DFT results

## solid Hg(S2CNMe2)2, molecular crystal, space group C2/c, 2 formula units per primitive cell
rev-vdW-DF2 results
average length of the Hg–S bonds: 2.422 Å
smallest intermolecular S–H separation: 2.69 Å
smallest intermolecular S–C separation: 3.43 Å
intermolecular d_min(S···S): 3.65 Å
smallest intermolecular Hg–S separation: 3.31 Å